Calculated properties

Q: What does r2SCAN give for Ta2NbN3 [R32] (remark: without LO-TO splitting)?
A: The highest zone-center phonon is 589 cm⁻¹.

Q: What does EAM (force field) give for FeCo3PtNi3 [P4mm]?
A: The elastic constant C44 is 107.6 GPa.

Task: estimate the PBE result for TiMoTe4 [P-6m2] (remark: doubtful: it includes the strain energy of another functional's geometry).
Answer: formation energy -0.40 eV per atom

Task: estimate the PBE result for ordered Li2Sn0.5Si0.5As2 [Amm2] (fixed Li4SnSiP4 cell).
Answer: density of states within about 0.2 eV of the Fermi level 0.220 states/eV per atom

Task: estimate the PBEsol result for PbSnSSe [Pmm2] (+1.5% shear strain between [010] and [100]) (remark: without LO-TO splitting).
Answer: highest zone-center phonon 139 cm⁻¹

Task: estimate the HSE03 result for Ge2As2Te5 [P-3m1] (+1.2% biaxial strain in the (0001) plane).
Answer: calculated band gap 0.39 eV

Q: What does PBE give for an ultrathin sheet of TiSnS4?
A: The electron affinity is 6.33 eV.

Task: estimate the PBE result for CoIr2Si6 [Immm].
Answer: volume 14.7 Å³ per atom

Q: What does PET-OMAD-S (machine-learned potential) give for GaAl3O6 [Pm] (+0.8% biaxial strain in the (001) plane)?
A: The volume is 9.6 Å³ per atom.

Task: estimate the SevenNet-l3i5 (machine-learned potential) result for Zn2HfSnO6 [R3].
Answer: formation energy -2.08 eV per atom

Q: What does LDA+U give for ordered W0.5Mo0.5O3 [P4mm] (remark: doubtful)?
A: The electron effective mass is 0.24 electron masses.

Q: What does PET-OMAD-S (machine-learned potential) give for InGa3Al2N6 [Cm]?
A: The lowest optical phonon at the zone centre (negative if imaginary) is 94.65 cm⁻¹.